Simulation summary

At the DFT-PBEsol level, TiCoSi (P$\bar{6}$2m) (+0.75% axial strain in the [0001] direction) shows a lattice parameter a of 5.951 Å, a c lattice constant of 3.712 Å, a density of 5.901 g/cm^3, a mean distance to the closest neighbouring atom of 2.394 Å, a shortest Si–neighbor distance in the first coordination shell of 2.304 Å and a distance from Si to its farthest first-shell neighbor of 2.595 Å.
At the PW91 level, TaSiC$_2$ (R3m) shows a density of states within about 0.2 eV of the Fermi energy of 0.389 states/eV per atom and an average electron speed at the Fermi level of 3.670 10⁵ m/s.
At the GFN1-xTB (tight binding) level, InP (P63/mmc) shows a VRH shear modulus G of 41.42 GPa, an aggregate Young's modulus Y (VRH) of 108.0 GPa, a total energy per atom referenced to the zinc-blende (B3) structure of 108.2 meV/atom, a Hill-averaged Poisson ratio of 0.304, a longitudinal sound velocity v$_l$ (polycrystalline) of 4.999 km s⁻¹ and a S-wave velocity of the polycrystalline material of 2.654 km s⁻¹. As measured, InP (F-43m) has a shear modulus of 34 GPa, a Poisson's ratio of 0.36 and a longitudinal speed of sound of 4.99 km/s. As measured, InP (zincblende, F-43m) has a Young's modulus of 92 GPa (single crystal, 300 K, any direction within (111) plane, derived from measured elastic constants, ultrasound velocity) and a transverse speed of sound of 3.1 km/s (300 K).
At the DFT-PBEsol level, Ni$_4$GeSi$_3$ (P2$_1$/m) shows a mean Ni-site bond distance (CN = 10) of 2.484 Å.
According to AM05, PbSi$_4$C$_5$ (I$\bar{4}$) (remark: doubtful: it includes the strain energy of another functional's geometry) has a formation energy of 0.1 eV/atom.
According to DFT-r2SCAN, anatase-type SnO2 (I41/amd) (-1.5% biaxial strain in the (100) plane) has a conduction-band effective mass of 0.25 m₀. Experiment gives unstrained SnO2 (rutile, P42/mnm) an electron mass of 0.24 m_e.
According to DFT (LDA), Ti2Mo2S3Se5 (P3m1) (on the lattice of W2Mo2S3Se5) has a density of states within about 0.4 eV of the Fermi energy of 0.323 states/eV per atom.
According to MACE-MPA-0+D3(BJ) (machine-learned potential), Al$_4$Te$_2$SeS (P3m1) (lattice fixed to that of Ga$_4$Te$_2$SeS) has an elastic stiffness constant C$_{44}$ of 13.37 GPa and a Hill-averaged Poisson ratio of 0.269.